Ti2SiGe [P2/m], -2.4% uniaxial strain along [100]; DFT-PBEsol (remark: doubtful); mean Fermi velocity ⟨vF⟩ 3.635 10⁵ m/s
B2 PdCu, pressurized to 12 GPa; DFT-PBE; mean Fermi velocity ⟨vF⟩ 3.693 10⁵ m/s
cubic RhAl3 [Pm-3m]; optB88-vdW (remark: doubtful); mean Fermi velocity ⟨vF⟩ 5.789 10⁵ m/s
rhombohedral CuAl [R-3m]; DFT (LDA) (remark: doubtful); mean Fermi velocity ⟨vF⟩ 7.760 10⁵ m/s
tetragonal Au2In [I4/mmm]; rev-vdW-DF2 (remark: doubtful); mean Fermi velocity ⟨vF⟩ 10.98 10⁵ m/s
FeCoMnNi [Pmmm]; LDA (VWN) (remark: doubtful); mean Fermi velocity ⟨vF⟩ 2.006 10⁵ m/s
rhombohedral InGaNAs [R3m]; DFT-PBEsol (remark: doubtful); mean Fermi velocity ⟨vF⟩ 3.497 10⁵ m/s
InBi [P4/nmm], -2.4% uniaxial strain along [001]; r²SCAN+D3(BJ); mean Fermi velocity ⟨vF⟩ 6.933 10⁵ m/s
rhombohedral ordered Sn0.5Ge0.5 [R-3m]; DFT-PBEsol (remark: doubtful); mean Fermi velocity ⟨vF⟩ 7.140 10⁵ m/s
L21 Co2FeAl; DFT-PBE; mean Fermi velocity ⟨vF⟩ 6.422 10⁵ m/s; Hill shear modulus 101.1 GPa; Young's modulus (Voigt–Reuss–Hill average) 257.4 GPa; single-crystal elastic constant C11 269.1 GPa; single-crystal elastic constant C12 149.0 GPa; single-crystal elastic constant C44 143.2 GPa
orthorhombic CoCu3 [Pmm2]; RPBE (remark: doubtful); mean Fermi velocity ⟨vF⟩ 2.864 10⁵ m/s
rhombohedral In2NSb [R3m]; DFT (LDA) (remark: doubtful); mean Fermi velocity ⟨vF⟩ 5.188 10⁵ m/s
trigonal MgAl2 [P-3m1], same cell size and shape as CdAl2; DFT-PBE; mean Fermi velocity ⟨vF⟩ 11.63 10⁵ m/s
D022 ZrAl3 [I4/mmm], same cell size and shape as ZrGa3; DFT-PBEsol (remark: doubtful); mean Fermi velocity ⟨vF⟩ 6.397 10⁵ m/s; ab-plane unscreened plasma frequency 4.842 eV
half-Heusler NbCoSb [F-43m]; DFT (LDA); mean Fermi velocity ⟨vF⟩ 2.130 10⁵ m/s
L11 CuPt, same cell size and shape as NiPt; DFT-r2SCAN; mean Fermi velocity ⟨vF⟩ 8.143 10⁵ m/s
trigonal AgInSe2 [P3m1]; RPBE (remark: doubtful); mean Fermi velocity ⟨vF⟩ 1.949 10⁵ m/s
cubic LaIn3 [Pm-3m]; WC (remark: doubtful); mean Fermi velocity ⟨vF⟩ 5.826 10⁵ m/s
trigonal ordered Ta0.5Nb0.5P [P3m1]; DFT-PBEsol; mean Fermi velocity ⟨vF⟩ 2.032 10⁵ m/s
SnBi [Pm-3m]; DFT-PBEsol; mean Fermi velocity ⟨vF⟩ 12.62 10⁵ m/s
tetragonal AgInO [P4/mmm], pressurized to 2.5 GPa; DFT (LDA); mean Fermi velocity ⟨vF⟩ 5.013 10⁵ m/s
hexagonal Cu3Si [P-6m2]; DFT-PBEsol (remark: doubtful); mean Fermi velocity ⟨vF⟩ 7.706 10⁵ m/s
hcp Al; TPSS (remark: doubtful); mean Fermi velocity ⟨vF⟩ 14.49 10⁵ m/s
trigonal Cu3In [P-3m1]; r²SCAN+rVV10; mean Fermi velocity ⟨vF⟩ 8.827 10⁵ m/s
B2 CdAu [Pm-3m]; DFT-PBE (remark: doubtful); mean Fermi velocity ⟨vF⟩ 15.14 10⁵ m/s
cubic MgAl [Pm-3m]; DFT-PBE (remark: doubtful); mean Fermi velocity ⟨vF⟩ 13.13 10⁵ m/s
hexagonal ordered Hf0.5Zr0.5N [P-6m2], -1% (0001) biaxial strain; rSCAN (remark: doubtful); mean Fermi velocity ⟨vF⟩ 4.872 10⁵ m/s
trigonal InGaNSb [P3m1], -3% (0001) biaxial strain; LAK (remark: doubtful); mean Fermi velocity ⟨vF⟩ 5.252 10⁵ m/s
TiTaRu2 [Fm-3m]; DFT-PBE; mean Fermi velocity ⟨vF⟩ 3.353 10⁵ m/s; Hill shear modulus 73.89 GPa; Young's modulus (Voigt–Reuss–Hill average) 200.6 GPa; single-crystal elastic constant C11 311.1 GPa; single-crystal elastic constant C12 196.4 GPa; single-crystal elastic constant C44 87.51 GPa
PdCd3 [Pm-3m]; DFT-PBEsol (remark: doubtful); mean Fermi velocity ⟨vF⟩ 12.19 10⁵ m/s
trigonal HgCu2 [P-3m1]; LAK (remark: doubtful); mean Fermi velocity ⟨vF⟩ 10.31 10⁵ m/s
PbTaGe2 [Pmm2]; RPBE; mean Fermi velocity ⟨vF⟩ 3.395 10⁵ m/s